S12CO2 [P-1] by BSE on r2SCAN -> O K-edge XLD 9.28 Mb, BSE core-exciton binding energy of the first O K-edge peak 2.6 eV
CsNaY3O2F9 [P1] by BSE on r2SCAN -> O K-edge XLD 17.81 Mb, BSE core-exciton binding energy of the first O K-edge peak 6.2 eV
nitrosonium tetrafluoroborate ((NO)(BF4)) [Pnma] by BSE on r2SCAN -> O K-edge XLD 14.40 Mb, BSE core-exciton binding energy of the first O K-edge peak 7.7 eV
Cs3P3O2F16 [P-1] by BSE on r2SCAN -> O K-edge XLD 16.80 Mb, BSE core-exciton binding energy of the first O K-edge peak 7.2 eV